Simulation summary

compound  space group  method  result
Si<sub>3</sub>NbN<sub>4</sub>  Pm-3m, no. 221  PET-OMat-S (machine-learned potential)  softest optical mode frequency at q = 0 (negative if unstable) -372.9 1/cm
WMoGe<sub>2</sub>Si<sub>2</sub>  P4mm, no. 99  r²SCAN  C<sub>33</sub> 462.6 GPa; C<sub>44</sub> 189.9 GPa; ħω_p (directional average) 2.337 eV; intraband plasma frequency ω<sub>p</sub> (E ∥ ab) 2.212 eV; Drude plasma frequency for light polarized along c 2.570 eV; ρ × λ (directional average) 59.62 10⁻¹⁶ Ω m²